Calculated properties

## Ga2AlN2P in Cm
DFT-PBEsol results
B0: 142 GPa

## Ba2CoIr3As4 in C222
DFT-PBEsol results
remark: doubtful: it relaxed to a cell whose proportions differ from the given one's by over 8%
B0: 87 GPa

## Ge3C in R3m
DFT-PBEsol results
B0: 91 GPa

## Hg4S2SeTe in P-4m2
DFT-PBEsol results
B0: 52 GPa

## Be3HgS2Se2 in Fmm2
DFT-PBEsol results
B0: 78 GPa

## PbGeSi4 in Cm
DFT-PBEsol results
B0: 72 GPa

## K2EuCdBiSb in I212121
SevenNet-l3i5 (machine-learned potential) results
B0: 17 GPa

## Sn5C4Ge in I-4m2
PET-MAD-S 1.6 (machine-learned potential) results
B0: 109 GPa

## Ba2MgSeO6 in Fm-3m
DFT-PBEsol results
B0: 130 GPa

## Sc6InN7 in I4/mmm
PET-OMAD-S (machine-learned potential) results
B0: 195 GPa

## Sc6Zn2HgAl3 in Cmmm
DFT-PBEsol results
B0: 83 GPa

## V3NbC2N2 in Pmm2
PET-OMat-S (machine-learned potential) results
B0: 313 GPa

## YScCSe in P63mc
DFT-PBEsol results
B0: 113 GPa

## LaZr2Ir2 in I4/mmm
DFT-PBEsol results
B0: 136 GPa

## Al4RhNi in I422
hybrid DFT (HSE06) results
B0: 96 GPa

## Ti2GaSb3 in P-4m2
DFT-PBEsol results
B0: 102 GPa

## MoRu2Ni in P-6m2
SevenNet-l3i5 (machine-learned potential) results
B0: 244 GPa

## ZnAlBS4 in I-4
SevenNet-0 (machine-learned potential) results
B0: 56 GPa

## MgLaIrGe2 in I-4m2
hybrid DFT (HSE06) results
B0: 109 GPa

## InGaS3 in P63/mmc
DFT-PBEsol results
B0: 80 GPa

## Cu2CdSnS2Se2 in C2
MACE-MPA-0 (machine-learned potential) results
B0: 55 GPa

## Nb2MoRh in Fm-3m
DFT-PBEsol results
B0: 236 GPa

## La2AgCu in Amm2
hybrid DFT (HSE06) results
B0: 47 GPa

## MgTiRuIr in F-43m
DFT (LDA) results
B0: 215 GPa

## CsLuO2 in P63/mmc
PET-OMAD-S (machine-learned potential) results
B0: 109 GPa

## BeMg3TeS3 in R3m
DFT-PBEsol results
B0: 58 GPa

## SrWS4 in I41/a
PBE0+SOC results
B0: 33 GPa

## Mg2Hg4SeS5 in Cm
PET-OMAD-S (machine-learned potential) results
B0: 56 GPa

## CuPt3 in Pmmm
DFT-PBEsol results
B0: 257 GPa

## PtGe2 in Fm-3m
HSE12s results
B0: 133 GPa

## HfTa5Sn2 in P-4m2
PET-OMat-S (machine-learned potential) results
B0: 159 GPa

## Ir3ZnGa2 in P4/mmm
hybrid DFT (HSE06) results
B0: 242 GPa